Crystal	Space group	System	Method	Remark	Surface energy σ [J/m²]
BaCuSb2	Cmcm	(101) surface	r2SCAN+rVV10	-	0.64
Ba2In2O5	Ima2	(310) surface	r2SCAN meta-GGA	may be polar	1.08
tetragonal Li2MnSiS4 (112) surface	I-4	-	r2SCAN meta-GGA	-	0.66
SmTh3N4	Pm-3m	(100) surface	r2SCAN meta-GGA	-	1.22